## rhombohedral Mn2SbBr [R3m]
rev-vdW-DF2 results
magnetization M: 0.00 Bohr magnetons per atom

## monoclinic Be5CoO6 [Cm]
r2SCAN results
remark: not the ground state
magnetization M: 0.25 Bohr magnetons per atom

## trigonal W3MoCrN5 [P3m1], [0001] axis strained uniaxially by +1%
LAK results
remark: doubtful
magnetization M: 0.20 Bohr magnetons per atom

## monoclinic MgMnS2 [C2/m], +2.25% shear deformation between [001] and [010]
PBE results
magnetization M: 0.00 Bohr magnetons per atom

## orthorhombic CoAu2Ag [Pmm2], +0.5% (001) biaxial strain
PBE results
magnetization M: 0.44 Bohr magnetons per atom

## cubic LaCo4Ni3O12 [Im-3]
r2SCAN results
magnetization M: 0.54 Bohr magnetons per atom

## tetragonal La4MnFe3Si4 [P-4m2], (110) plane strained biaxially by +4.5%, remaining dimensions unchanged
PBEsol results
magnetization M: 0.10 Bohr magnetons per atom

## Fe2CoNiB4 [Pm], -1.5% biaxial strain in the (100) plane, other dimensions held
PBEsol results
magnetization M: 0.13 Bohr magnetons per atom